DFT results

GaAl4As5 (I-4m2), (100) surface, 8.0 Å film
functional: vdW-DF3-opt2
ionization potential: 5.45 eV

trigonal strontium phosphide (P-3m1), (10-10) face, 13.2 Å thin film
functional: DFT-r2SCAN
ionization potential: 3.34 eV

VN (I41md), (110) surface, 4.7 Å film
functional: MVS
ionization potential: 3.23 eV

rhombohedral NaLi4NBr2 (R-3m), (11-20) face, 7.6 Å thin film
functional: DFT-r2SCAN
ionization potential: 3.50 eV

Zr3Se4Te2, S replacing Te in a sheet, doped with 10% sulfur
functional: DFT-HSE06
ionization potential: 5.49 eV

monoclinic Ca2MnBr6 (C2/m), freestanding sheet, N = 2 layers
functional: HSE12s
ionization potential: 7.86 eV

PbSnS2, (10-10) surface slab, ≈8-Å-thick layer, film plane {211} in the underlying cubic frame, outermost Pb exchanged for Zn
functional: DFT-r2SCAN
ionization potential: 4.80 eV

cubic SiSn (I213), (001) face, 7.1-Å-thick slab passivated with hydrogen
functional: DFT (LDA)
ionization potential: 4.23 eV

trigonal SrSbAsO6 (P312), (11-20) face, 10.2 Å thin film
functional: r2SCAN+rVV10
ionization potential: 7.49 eV

triclinic CsLiCdO2 (P-1), (010) face, 11.2 Å thin film
functional: SCAN+rVV10
ionization potential: 3.85 eV

delta-lithium aluminate, (110) face, 9.6 Å thin film
functional: DFT-HSE06
ionization potential: 6.73 eV

CaSb2O4 (C2/m), sheet, 2 layers
functional: EV93
ionization potential: 4.61 eV

monoclinic TiSnS3Se (Cm), freestanding sheet, 1L
functional: GAM
remark: doubtful
ionization potential: 6.20 eV

orthorhombic GaAlBAs3 (Imm2), (100) face, 3.8 Å thin film
functional: HISS
ionization potential: 5.68 eV

In2Ga4Te5Se, neutral Se-on-Te antisite (site 5 of 5) in a sheet, cell size N_atoms = 36
functional: DFT-PBEsol
remark: doubtful
ionization potential: 5.10 eV

rhombohedral HfSnPtSe6 (R3), freestanding sheet, N = 3 layers
functional: r2SCAN+rVV10
ionization potential: 6.06 eV

tetragonal Ca5Se4Te (I4/m), (001) face, 9.0 Å thin film
functional: HSE12+SOC
ionization potential: 5.24 eV

tetragonal Mg2GeSe4 (I-42m), (101) face, 10.5 Å thin film
functional: TASK
ionization potential: 6.55 eV

orthorhombic Ga2AlPAs2 (Imm2), (010) face, 17.8 Å thin film
functional: DFT-r2SCAN
ionization potential: 5.41 eV

orthorhombic ThCrS3 (Pnma), (001) face, 11.7 Å thin film
functional: DFT-HSE06
remark: not the ground state; doubtful
ionization potential: 4.04 eV

Ag2GaBO4 (I-4), (100) surface, 7.3 Å film
functional: r2SCAN+rVV10
ionization potential: 5.78 eV

orthorhombic In3NP2 (Imm2), (010) face, 11.9 Å thin film
functional: DFT-PBEsol
ionization potential: 5.19 eV

CdAt2 (R-3m), sheet, 3 layers
functional: PBEsol+D3
ionization potential: 5.70 eV

trigonal Cd2HgS3 (P3m1), (11-20) face, 8.3 Å thin film
functional: DFT-PBEsol
ionization potential: 5.83 eV